* wurtzite ZnO in P63mc, Mg on Zn's site next to Sn on Zn's site, charge +1, spin 1/2, about Cs symmetry, nucleus: O with 1 Sn at 2.02 Å and 3 Zn at 2.04 to 2.05 Å, 2.02 Å from the atom with the most spin, mean of 2 alike: HSE06 (remark: probably depends on the cell's size) p contribution to the site's PAW-sphere spin magnetisation 0.045 electrons